Computed values

B2Mn (P6/mmm, No. 191), (0001)-plane biaxial strain: -0.8% by r²SCAN -> net moment 0.0 μB per atom [measured: unstrained B2Mn (AlB2 type, P6/mmm): saturation moment per atom 0.0633 μB]
Cr3Se4, sheet, -1% uniaxial strain along a shortest lattice vector by DFT-LDA -> net moment 1.4 μB per atom
HgMn (P4/mmm, No. 123), lattice parameters set to PtMn values by GGA-PBEsol -> net moment 0.0 μB per atom
ClMn2P (P3m1, No. 156), ferromagnetic by revPBE -> net moment 1.5 μB per atom
AsClMn2 (Cm, No. 8), lattice parameters set to Mn2PCl values by GGA-PBEsol -> net moment 0.0 μB per atom
NaO4RhV (Pnma, No. 62) by PBE+U -> net moment 0.0 μB per atom
B12C2Mn (Imma, No. 74) by GGA-PBE -> net moment 0.0 μB per atom
Co2La2O3Se2 (I4/mmm, No. 139), collinear AFM, moments changing sign from one (101) plane to the next by GGA-PBEsol -> net moment 0.0 μB per atom
MnCoOS (Cm) by PBE+U -> net moment 0.0 μB per atom
K3NiO4Rb3 (P6_3mc, No. 186) by r²SCAN -> net moment 0.2 μB per atom
S2Se4Sn2V (Cm, No. 8), (001)-plane biaxial strain: +2.25% by PBE+D3(BJ) -> net moment 0.1 μB per atom
S2V, 2D sheet by WC -> net moment 0.3 μB per atom
B2 CoFe (Pm-3m, No. 221) by GGA-PBEsol -> net moment 2.2 μB per atom [measured: saturation moment per atom 2.42 μB (ordered alloy)]
pyrochlore Dy2Hf2O7, +0.5% axial strain in the [110] direction by GGA-PBEsol -> net moment 0.9 μB per atom
NdY2O4Cl (P4/mmm) by GGA-PBE -> net moment 0.4 μB per atom
GeMnNiPd (F-43m, No. 216) by GGA-PBE -> net moment 1.0 μB per atom
O4TiV (Cm, No. 8) by DFT-LDA -> net moment 0.2 μB per atom
LiNaSe4V2 (P2/m, No. 10), uniaxially strained by +1.5% along [001], zero transverse strain by GGA-PBEsol -> net moment 0.5 μB per atom
HfO6RuSr2 (C2/m, No. 12), ε_biax = +2% in the (001) plane, all other strains zero by GGA-PBE -> net moment 0.2 μB per atom
B4Mn2OsSc (Cmcm, No. 63) by GGA-PBE -> net moment 0.0 μB per atom
AlCoRu (F-43m, No. 216) by LAK -> net moment 1.0 μB per atom
O6PbRu2Sr (Imm2, No. 44) by r2SCAN+rVV10 -> net moment 0.4 μB per atom
Se5TaV (I4mm, No. 107) by r²SCAN -> net moment 0.1 μB per atom
B2MgNi2O6 (Pnnm, No. 58) by PBE+U -> net moment 0.0 μB per atom
MoCo2 (Fd-3m) by RPBE -> net moment 0.4 μB per atom
Ni2O6TiZr (R3, No. 146) by r²SCAN -> net moment 0.4 μB per atom
DyFePd4 (P-6m2, No. 187), lattice parameters set to DyFeNi4 values by LAK -> net moment 1.4 μB per atom
MnO4S (Cmcm, No. 63), +1.6% axial strain in the [010] direction by GGA-PBE -> net moment 0.8 μB per atom
B2MnW2 (P4/mbm, No. 127) by GGA-PBE -> net moment 0.4 μB per atom
GaMn2Sn2 (Cmce, No. 64) by GGA-PBE -> net moment 1.0 μB per atom
F4FeLi2 (P4_122, No. 91) by r²SCAN -> net moment 0.6 μB per atom
MgMn2S4 (Fd-3m, No. 227) by DFT-LDA -> net moment 0.6 μB per atom